Simulation summary

Sr2CaTe3 (P-3m1, No. 164) by r2SCAN meta-GGA -> Debye characteristic temperature from elastic data 225.8 K